- orthorhombic K4Na2Li2TeSe3 (Fmm2, #42): GGA-PBEsol E_f -1.09 eV atom⁻¹
- cubic TaNiCo4 (F-43m, #216): PBEsol+DMFT long-time d-shell moment in the paramagnet (maximum over sites) 0.485 μ_B, maximum instantaneous local moment of a d shell 1.507 μ_B, quasiparticle mass renormalisation 1.829
- Mn3Ru (Pm-3m): PET-OMat-S (machine-learned potential) volume 12.2 A^3/atom
- monoclinic Al3PAsSb (Cm, #8), at 0.5 GPa: r2SCAN meta-GGA (remark: without LO-TO splitting) maximum zone-center phonon frequency (no LO-TO splitting) 421 cm-1
- tetragonal Rb2MoF4Br2 (I4/mmm, #139): HSE06 hybrid DFT E_f -2.34 eV atom⁻¹
- orthorhombic BaSrPt2Ge6 (Amm2, #38): GGA-PBEsol calculated bandgap 0.00 eV
- Al5Si (Cmmm): r2SCAN meta-GGA lattice parameter along the a axis 3.999 Å, unit-cell edge length b 11.62 Å, lattice constant c 3.989 Å, calculated density 2.920 g/cm^3, mean nearest-neighbor separation 2.771 Å
- orthorhombic ordered Ga0.75Al0.25P (Amm2, #38): r2SCAN meta-GGA (remark: without LO-TO splitting) maximum zone-center phonon frequency (no LO-TO splitting) 442 cm-1
- tetragonal Mg2IrSi2 (P4/mbm, #127): GGA-PBEsol (remark: without LO-TO splitting) maximum zone-center phonon frequency (no LO-TO splitting) 467 cm-1
- tetragonal Cr3WSb8 (P422, #89), -3.6% biaxial strain in the (110) plane, other dimensions held: DFT-LDA total magnetic moment per atom 0.55 μB per atom
- hexagonal BaCuSi (P63/mmc, #194): r2SCAN meta-GGA ρab (phonon-limited, 300 K) 20.57 micro-ohm cm, phonon-induced electrical resistivity in the c direction at 300 K 106.3 micro-ohm cm, total EPC strength λ 0.448, electron mean free path at 300 K 5.385 nm
- hexagonal BaMgAu (P-6m2, #187): HSE06 hybrid DFT calculated bandgap 0.00 eV
- orthorhombic Ba2FeO3 (Immm, #71): r²SCAN-L total magnetic moment per atom 0.50 μB per atom
- monoclinic Ga4Al2N4SbP (Cm, #8), +3% biaxial strain in the (100) plane: r2SCAN meta-GGA (remark: without LO-TO splitting) maximum zone-center phonon frequency (no LO-TO splitting) 599 cm-1
- monoclinic MnCoP4 (P2/m, #10): r2SCAN meta-GGA ⟨d⟩ from the Co site to its 6 NNs 2.265 Å
- Y2ScRh3Ni3In3 (Imm2), +1% biaxial strain in the (010) plane: r2SCAN meta-GGA d_max from Rh to its first coordination shell 3.465 Å, (010) out-of-plane strain -1.038 %